Al2Co3Si (space group #123) by PBEsol+DMFT -> maximum long-time d-shell magnetic moment in the paramagnetic phase 0.261 Bohr magnetons, maximum equal-time d-shell moment 1.325 Bohr magnetons, mass enhancement m*/m 1.520